DFT results

| formula | symmetry | system | functional | result |
|---|---|---|---|---|
| Cd<sub>2</sub>SnSiP<sub>4</sub> | I-4, #82 | Cr atom occupying a Si lattice site (CrSi) | the study of a defect (r2SCAN, against HSE06's band edges) | energy of formation of the defect with the Fermi energy at the gap centre, in the growth limit that favours it 1.30 eV; ΔH<sub>f</sub> of the defect at E<sub>F</sub> = E<sub>VBM</sub> + E<sub>g</sub>/2 on its energetically preferred site, in its most favorable growth limit 1.30 eV |
| GaAl<sub>3</sub>Sb<sub>4</sub> | P-43m, #215 | Ag atom occupying an Al lattice site (AgAl) | the study of a defect (r2SCAN+rVV10, against HSE06's band edges) | energy of formation of the defect with the Fermi energy at the gap centre, in the growth limit that favours it 1.47 eV |
| Sn<sub>3</sub>GeO<sub>5</sub> | P2<sub>1</sub>, #4 | Li atom occupying a Sn lattice site (LiSn) | the study of a defect (r2SCAN, against HSE06's band edges, with one trapped carrier's self-interaction removed) | energy of formation of the defect with the Fermi energy at the gap centre, in the growth limit that favours it -0.09 eV |
| low-pressure Mg<sub>3</sub>BN<sub>3</sub> | - | P interstitial defect (P<sub>i</sub>) | the study of a defect (r2SCAN, against HSE06's band edges) | energy of formation of the defect with the Fermi energy at the gap centre, in the growth limit that favours it 3.39 eV; midgap interstitial formation energy E<sub>form</sub> relative to the elemental phase 2.11 eV |
| Cd<sub>2</sub>Sn<sub>2</sub>SbAs<sub>3</sub> | C2, #5 | Ag atom occupying a Cd lattice site (AgCd) | the study of a defect (r2SCAN+rVV10, against HSE06's band edges) | energy of formation of the defect with the Fermi energy at the gap centre, in the growth limit that favours it 0.96 eV |
| AgBS<sub>2</sub> | I-42d, #122 | P atom occupying a S lattice site (PS) | the study of a defect (r2SCAN, against HSE06's band edges) | energy of formation of the defect with the Fermi energy at the gap centre, in the growth limit that favours it 1.19 eV |
| MgSiO3 | Pbcn | interstitial N | the study of a defect (r2SCAN, against HSE06's band edges) | energy of formation of the defect with the Fermi energy at the gap centre, in the growth limit that favours it 5.85 eV; midgap interstitial formation energy E<sub>form</sub> relative to the elemental phase 4.82 eV |
| Zn4V2O9 | P21 | Sn on V's site | the study of a defect (r2SCAN, against HSE06's band edges, with one trapped carrier's self-interaction removed) | energy of formation of the defect with the Fermi energy at the gap centre, in the growth limit that favours it 1.53 eV |
| Bi<sub>24</sub>V<sub>2</sub>O<sub>41</sub> | P222, #16 | Ru atom occupying a vanadium lattice site (Ru<sub>V</sub>) | the study of a defect (r2SCAN, against HSE06's band edges) | energy of formation of the defect with the Fermi energy at the gap centre, in the growth limit that favours it 1.23 eV |
| pyrite-type PtN<sub>2</sub> | - | Ga atom occupying a Pt lattice site (GaPt) | the study of a defect (r2SCAN, against HSE06's band edges) | energy of formation of the defect with the Fermi energy at the gap centre, in the growth limit that favours it 0.98 eV |
| Ba<sub>2</sub>CdAs<sub>2</sub> | Cmc2<sub>1</sub>, #36 | H interstitial defect (H<sub>i</sub>) | the study of a defect (r2SCAN, against HSE06's band edges) | energy of formation of the defect with the Fermi energy at the gap centre, in the growth limit that favours it 1.07 eV |
| cinnabar-type HgSe | - | P atom occupying a Se lattice site (PSe) | the study of a defect (r2SCAN+rVV10, against HSE06's band edges) | energy of formation of the defect with the Fermi energy at the gap centre, in the growth limit that favours it 0.74 eV |
| Hf<sub>7</sub>SiO<sub>16</sub> | P1, #1 | Al interstitial defect (Al<sub>i</sub>) | the study of a defect (r2SCAN, against HSE06's band edges) | energy of formation of the defect with the Fermi energy at the gap centre, in the growth limit that favours it -0.34 eV; midgap interstitial formation energy E<sub>form</sub> relative to the elemental phase -1.64 eV |
| Al<sub>2</sub>AsP | P-4m2, #115 | Ni interstitial defect (Ni<sub>i</sub>) | the study of a defect (r2SCAN, against HSE06's band edges) | energy of formation of the defect with the Fermi energy at the gap centre, in the growth limit that favours it 1.55 eV; midgap interstitial formation energy E<sub>form</sub> relative to the elemental phase 1.07 eV |
| Mg<sub>4</sub>CdTe<sub>5</sub> | P3m1, #156 | As atom occupying a Te lattice site (AsTe) | the study of a defect (r2SCAN+rVV10, against HSE06's band edges, with one trapped carrier's self-interaction removed) | energy of formation of the defect with the Fermi energy at the gap centre, in the growth limit that favours it 0.46 eV |
| Cu<sub>2</sub>HgSiTe<sub>2</sub>S<sub>2</sub> | C2, #5 | O interstitial defect (O<sub>i</sub>) | the study of a defect (r2SCAN, against HSE06's band edges) | energy of formation of the defect with the Fermi energy at the gap centre, in the growth limit that favours it 2.34 eV; midgap interstitial formation energy E<sub>form</sub> relative to the elemental phase -2.05 eV |
| Cu2MgSiSe3S | Cm | N on Se's site | the study of a defect (r2SCAN, against HSE06's band edges, with one trapped carrier's self-interaction removed) | energy of formation of the defect with the Fermi energy at the gap centre, in the growth limit that favours it 2.14 eV |
| pyrochlore La2Hf2O7 | Fd-3m | interstitial S | the study of a defect (r2SCAN, against HSE06's band edges) | energy of formation of the defect with the Fermi energy at the gap centre, in the growth limit that favours it 4.03 eV; midgap interstitial formation energy E<sub>form</sub> relative to the elemental phase 3.91 eV |
| gamma-Mg<sub>2</sub>GeO<sub>4</sub> | - | Li atom occupying a Ge lattice site (LiGe) | the study of a defect (r2SCAN, against HSE06's band edges, with one trapped carrier's self-interaction removed) | energy of formation of the defect with the Fermi energy at the gap centre, in the growth limit that favours it 5.23 eV |
| Ti2ON2 | P1 | Rh on Ti's site | the study of a defect (r2SCAN, against HSE06's band edges) | energy of formation of the defect with the Fermi energy at the gap centre, in the growth limit that favours it 2.46 eV |
| Ba<sub>7</sub>SrTi<sub>8</sub>O<sub>24</sub> | I4mm, #107 | Na interstitial defect (Na<sub>i</sub>) | the study of a defect (r2SCAN, against HSE06's band edges) | energy of formation of the defect with the Fermi energy at the gap centre, in the growth limit that favours it 0.98 eV; midgap interstitial formation energy E<sub>form</sub> relative to the elemental phase 0.98 eV |
| skutterudite CoAs<sub>3</sub> | - | Ca interstitial defect (Ca<sub>i</sub>) | the study of a defect (r2SCAN, against HSE06's band edges) | energy of formation of the defect with the Fermi energy at the gap centre, in the growth limit that favours it 1.33 eV; midgap interstitial formation energy E<sub>form</sub> relative to the elemental phase -0.94 eV |
| γ-Y2Si2O7 | P21/c | interstitial H | the study of a defect (r2SCAN, against HSE06's band edges) | energy of formation of the defect with the Fermi energy at the gap centre, in the growth limit that favours it 1.29 eV |
| post-perovskite MgGeO<sub>3</sub> | - | vanadium atom occupying a Ge lattice site | the study of a defect (r2SCAN, against HSE06's band edges) | energy of formation of the defect with the Fermi energy at the gap centre, in the growth limit that favours it 0.23 eV |